Computed values

When hexagonal SrTa4O11 (P6322, #182) is calculated with DFT (r2SCAN), the density is 7.81 g/cm³, the energy above competing phases is -15 meV/atom and the cohesive energy is 7.28 eV/atom.